Simulation summary

According to r2SCAN+rVV10 and r2SCAN, MgSnAsP (I2_12_12_1) has a k²_max (thickness-shear mode) of 0.3 %, a maximum effective transverse piezoelectric stress constant of a clamped thin film of 0.11 C/m2 and a maximum piezoelectric energy-harvesting figure of merit (FOM) of 0.1 GPa.

According to r²SCAN, trigonal Te has a per-axis u_rms of Te at T = 0 K of 4.4 pm and a per-axis u_rms of Te at T = 300 K of 12.6 pm.